Simulation summary

Compound, System, Functional, Shortest Pb-S distance [Å]
Pb adatom on a free-standing 1H-TaS2 monolayer with a V_S2 column vacancy (top and bottom S of the same column missing), at the relaxed adatom position, rev-vdW-DF2, 2.96